Simulation summary

| crystal | system | method | remark | solute segregation energy, referenced to a substitutional site in bulk Ru (negative values favour segregation) [eV] |
|---|---|---|---|---|
| Ga at the coincidence interface of Ru(0001) with O-terminated α-quartz SiO2(0001) | substituting on the most open Ru site, one solute atom per 0.82 nm², matched at 13:4 surface cells, rotated by 13.9°, SiO2 strained by -0.9% and -0.9% | r²SCAN | not checked against measurements; an idealized interface, with no sites tried inside the SiO2 | -1.02 |
| Zr at the (21-31) twin boundary in hcp Ru | substituting for Ru 0.2 Å from the boundary plane, one solute atom per 0.93 nm² | r²SCAN | this method missed its lab check | -0.99 |
| Sn at the coincidence interface of Ru(0001) with two sheets of graphene | substituting on the most open Ru site, one solute atom per 0.82 nm², matched at 13:16 surface cells, rotated by 13.9°, graphene strained by -1% and -1% | r2SCAN+rVV10 | not checked against measurements; an idealized interface, with no sites tried inside the graphene | -1.57 |